wurtzite aluminum nitride (P63mc, hexagonal), C_N–V_N, charge +3, spin 1/2, about Cs symmetry, nucleus: Al with 4 N at 1.88 to 1.92 Å, 4.82 Å from the atom with the most spin, mean of 2 alike; DD-PBE0 on HSE06 geometries; quadrupole coupling constant CQ(²⁷Al): 2.45 MHz; N↑ − N↓ in the atom's Voronoi cell: 0.006 electrons
single gas-phase pair of neutral S and Sc atoms, lowest-energy state found, separate α and β spatial orbitals; scalar-relativistic MP2 (remark: unlike r2SCAN's); Nα − Nβ at R = 0.8 Å: 1; Nα − Nβ at R = 1.2 Å: 1
aqueous cleavage of the Si-O bond of Si(OH)2-O in the ring Si(OH)2O(Si(OH)2O) (a cluster model of strained SiO2) by F⁻, with 3 extra explicit water molecules and 1 M etchant, via an associative route; LC-ωPBE-D3(BJ)/SMD//B3LYP-D4 (remark: this method missed its lab check); Gibbs free energy of activation ΔG‡ at 25 °C for the greatest climb from the reactants or any previously reached minimum: 27.4 kJ mol⁻¹; decadic logarithm of the Eyring–Polanyi rate per bond in s⁻¹ at 25 °C with etchant at 1 mol dm⁻³: 8.0
C2H6 on amorphous Al2O3 with 7.2 OH/nm², non-dissociative adsorption, θ = 0.90 nm⁻²; RPBE-D3//r2SCAN+rVV10 (remark: not checked against measurements; one small patch, and a learned potential made the glass; the surface is metastable, as it has a lower form); adsorption energy (negative if bound): -0.34 eV
the reaction CH2CHCHCO* → CH2CHCH* + CO* on Ir(211); rev-vdW-DF2 (remark: this method missed its lab check; the saddle is mainly another motion than the bond's breaking); Ea from the adsorbed reactant: 0.25 eV; apparent activation energy relative to the gas-phase reactant: -3.29 eV
amorphous InGaZnO4 with a low mass density of 5.53 g cm⁻³, O atom (bonded to 1 In and 3 Zn at 1.99 to 2.20 Å), non-defective cell, melt-quench realization 4; HSE06 on r2SCAN geometries (remark: such values missed their lab check; a learned potential made the glass); oxygen-17 quadrupolar coupling C_Q: -1.74 MHz
O vacancy with added N near the amorphous SiO2/amorphous InGaZnO4 interface (model 2), z = 5.7 Å into amorphous SiO2, with z = 0 at interface 1; HSE06 (remark: one site in one model); net magnetic moment (spin only) in charge state -1: 0.00 Bohr magnetons; nearest-neighbor distance of the N atom, to Si, charge state -1: 1.602 Å; atomic charge of N in the intrinsic atomic orbital basis, charge state -1: -1.26 e
wurtzite GaN (P63mc), In on Ga's site; r2SCAN; Bader charge on In for defect charge state q = 0: 1.59 e
ruthenium metal (Ru) (P63/mmc, hexagonal), interstitial Br diffusion, highest-energy transition state of (001) in-plane migration, Br neighboring 7 Ru; r2SCAN (remark: rough, from a coarse k-mesh); defect relaxation volume: 26.6 Å^3
bond cleavage in adsorbed MoF4 yielding MoF3* + F* on the Mo/Si termination of tetragonal MoSi2(110); RPBE//rev-vdW-DF2; Ea from the adsorbed reactant: 0.77 eV
H2O on TiN(111) with the next N layer replaced by a full layer of O, non-dissociative adsorption, θ = 1.08 nm⁻²; rev-vdW-DF2 (remark: an idealized termination); shortest bond from adsorbate O to surface Ti: 2.34 Å
a-HfO2 with a surface OH coverage of 6.7 per nm², reaction O-H* + MoO2Cl2 → O-MoO2Cl* + HCl at a full inhibitor layer of aniline (bound by aniline + OH* → C6H6N* + H2O; 4.2 per nm²), less one molecule per cell,, 1.19 nm² periodic slab model; r2SCAN+rVV10 (remark: one patch of a glass that a learned potential made); d(H–Cl) of the reacting pair at the TS: 1.44 Å; d(Mo–O) of the reacting pair at the TS: 1.89 Å; d(O–H) of the reacting pair at the TS: 1.40 Å; d(Mo–Cl) of the reacting pair at the TS: 2.72 Å
the reaction SiH2CH3* → CH3* + SiH2* on Ni/Si-terminated NiSi(111); RPBE//rev-vdW-DF2; Ea from the adsorbed reactant: 1.04 eV
rutile (titania), Al_Ti center, charge +1, spin 1, about Cs symmetry, nucleus: Ti with 6 O at 1.83 to 2.15 Å, 2.15 Å from the atom with the most spin; r2SCAN on HSE06 geometries; CQ(⁴⁷Ti): 20.3 MHz; N↑ − N↓ in the atom's Voronoi cell: -0.035 electrons
low-cristobalite SiO2(101) with 4.9 single silanol groups per square nanometre, reaction O-HfBr3* + H2O → O-HfBr2(OH)* + HBr (co-reactant's ligand exchange; following O-H* + HfBr4 → O-HfBr3* + HBr; the grafted Hf is bonded to one O and one OH of the surface), 1.63 nm² simulation cell; transition-state theory on HSE06-D3(BJ)//r2SCAN+rVV10 (remark: r2SCAN+rVV10 missed its lab check on barriers; the products lie above the transition state); log10 of the reaction rate per free site in s⁻¹ from the gas at 1 Torr and 200 °C: 2.2; log10 of the reaction rate per free site in s⁻¹ from the gas at 1 Torr and 300 °C: 2.4; log10 of the reaction rate per free site in s⁻¹ from the gas at 1 Torr and 400 °C: 2.6; log10 of the rate constant in s⁻¹ from the adsorbed state at 100 °C: 1.1; log10 of the rate constant in s⁻¹ from the adsorbed state at 200 °C: 3.9; log10 of the rate constant in s⁻¹ from the adsorbed state at 300 °C: 5.7
gaseous Zn(O2CH)2⁺, doublet, rearranged, cation of: bis(formato)zinc; ωB97X-D3(BJ); Zn partial atomic charge (Hirshfeld): 0.82 e; Hirshfeld Nα − Nβ for the Zn atom: 0.00
dissociative attachment process e + RhF(CO)3 → F + Rh(CO)3⁻ in the gas phase; r2SCAN-D4//ωB97X-D3(BJ) (remark: not checked against measurements); Eth (thermochemical, 0 K): 1.79 eV
a Si dangling bond (backed by three O) near the interface of nitrided SiO2 on Si0.75Ge0.25(110) strained to Si, 6.1 Å into the amorphous SiO2 from interface 1, total charge 0, reaction: Si• + H2 → Si-H + H; r2SCAN (remark: one path at one site in one model; only H's modes are counted; the same calculation in HSE06 missed its lab check); change in forward barrier height due to zero-point energy, for hydrogen: -0.116 eV; zero-point vibrational energy (ZPVE) correction to the forward barrier height, deuterium case: -0.082 eV; zero-point shift of the backward barrier, protium: -0.059 eV; zero-point energy correction to the reverse barrier for deuterium: -0.041 eV; zero-point energy contribution to ΔE of reaction, with hydrogen: -0.057 eV; ΔE_ZPE (reaction, D): -0.040 eV
SiClBrI + Cl⁻ channel of DEA to gaseous SiCl2BrI; ωB97M-V//ωB97X-D3(BJ) (remark: not checked against measurements); Eth (thermochemical, 0 K): 0.96 eV
dissociative electron ionisation of an isolated SbF2Cl molecule into SbFCl⁺, atomic fluorine and 2 outgoing electrons; r2SCAN-D4//ωB97X-D3(BJ) (remark: not checked against measurements); Eth (thermochemical, 0 K): 13.29 eV
CuAl2 (I4/mcm), O migration by the interstitial mechanism, in the fastest direction, along [001]; PBEsol + harmonic transition-state theory on rescaled r2SCAN geometries and vibrations (remark: not checked against measurements); base-10 logarithm of the diffusivity D (m²/s) at 100 °C: -21.9; base-10 logarithm of the diffusivity D (m²/s) at 400 °C: -14.8; base-10 logarithm of the diffusivity D (m²/s) at 800 °C: -11.5; Arrhenius activation energy Ea of diffusion at 400 °C: 1.18 eV; log10 of the diffusion pre-exponential factor D0 (m²/s) at 400 °C: -6.0
one N atom replacing one O atom in amorphous In-Ga-Zn oxide (In:Ga:Zn atomic ratio 2:1:3), parent site O, CN = 3: Ga (1.78 Å), Zn (1.88 Å), Zn (1.97 Å); HSE06 (relaxed in HSE06) (remark: a learned potential made the glass; not checked against measurements, and a related check on crystals missed; one site in one model); energy of the oxygen vacancy filling reaction with half a molecule of N2 (defect charge 0 unfilled and -1 filled, Fermi level at the conduction band minimum, negative if favoured): 0.99 eV; energy of the oxygen vacancy filling reaction with half a molecule of N2 (defect charge +2 unfilled and -1 filled, Fermi level at the conduction band minimum, negative if favoured): 0.64 eV
(2×1) Si(100) with one hydrogen atom chemisorbed on each atom of the surface dimers, etch step (*Si)2(*SiH)SiH + HCl(g) → (*Si)2SiHCl + *SiH2 (HCl breaking the Si-Si dimer bond; doped with As; As in place of a subsurface Si, two bonds from the site), lateral cell size: 1.18 nm²; HSE06-D3(BJ)//r2SCAN+rVV10 (remark: not checked against measurements; a state is metallic, and so sensitive to the k-mesh; its electronic state is in doubt); energy of adsorption before reaction (negative = favourable): -0.18 eV
gaseous SbEt⁻, doublet, anion of: ethylantimony; ωB97X-D3(BJ); distance from the antimony centre to a ligand carbon atom: 2.202 Å
an isolated pair of neutral Na and Ru atoms, lowest electronic state found, positive if the Ru end is positive; scalar-relativistic r2SCAN; dipole moment at a separation of 0.5 Å: 1.83 D; dipole moment at a separation of 0.6 Å: 2.10 D; dipole moment at a separation of 0.7 Å: 0.31 D; dipole moment at a separation of 0.8 Å: -0.82 D; dipole moment at a separation of 0.9 Å: -2.14 D; dipole moment at a separation of 1 Å: -2.57 D
amorphous Si3N4 with 4.3 NH2 and 4.3 NH per nm², reaction Mo(CO)6 → MoC6O6(NH2)* (in which the surface's Si-N bond parts, with what it took from the surface in brackets) at a full inhibitor layer of acetylacetone (enol) (bound by Hacac + NH2* → C5H7O2* + NH3; 3.4 per nm²), 1.16 nm² cell; ωB97M-V//r2SCAN+rVV10 (remark: not checked against measurements; from a constrained structure, not a true saddle; its edge-sharing tetrahedra may be unusually reactive; one patch of a glass that a learned potential made; the slab has a lower form); TS energy relative to separated reactants: 3.97 eV; activation barrier from the adsorbed state: 4.51 eV; change in transition-state energy on inhibition, inhibited minus uninhibited, most favourable site on each surface: 2.81 eV
[In(H2O)6]³⁺ + NO3⁻ ⇌ [In(NO3)(H2O)5]²⁺ + H2O in water, ligand, in any protonation state: nitrate; ωB97M-V/SMD//B3LYP-D4 with 12 explicit outer waters (remark: this method missed its lab check; the method's mean absolute error on like measurements is 1.8 log units); log10 K_assoc at T = 25 °C: -1.1; standard Gibbs free energy of reaction at 25 °C: 6.4 kJ mol⁻¹
4H-silicon carbide, B_C–F_C, 4H polytype, charge +1, spin 1/2, on the quasi-cubic site of C and the quasi-cubic site of C, about C1 symmetry, nucleus: F with 2 Si at 1.84 to 1.86 Å, part of the defect, 2.54 Å from the atom with the most spin; PBEsol on HSE06 geometries (remark: this charge is never the stable one); N↑ − N↓ in the atom's Voronoi cell: 0.106 electrons
dissociative attachment process e + HfOI2 → O + HfI2⁻ in the gas phase; CCSD(T)//ωB97X-D3(BJ) (remark: not checked against measurements); Eth (thermochemical, 0 K): 5.96 eV
hafnium mononitride (HfN) (Fm-3m, cubic), randomly distributed N vacancies, c = 12.0/100 per lattice site, or 24% relative to N sites only, static ions, directional average; r2SCAN + Kubo-Greenwood on PBEsol geometries (remark: not checked against measurements); electrical resistivity in the T → 0 limit: 139 μΩ cm; concentration-normalised residual resistivity of the defects: 12 μΩ cm per % of sites
an O vacancy in a stack of amorphous SiO2 between Pt(111) electrodes, 3.8 Å from the electrode's outer plane at interface 1, in the amorphous SiO2, at a site bonded to 2 Si, 9.9×10¹³ per cm²; r2SCAN (remark: one site in one model; includes a wider rearrangement of the stack; only its sign was checked against measurements); shift of the metal/oxide barrier for electrons (positive toward higher effective work function): 0.01 eV
gas-phase dissociation Ti(allyl)Cl3 → Ti(allyl)Cl2 + Cl; B2GP-PLYP-D3(BJ)//ωB97X-D3(BJ) (remark: not checked against measurements); D_0: 3.71 eV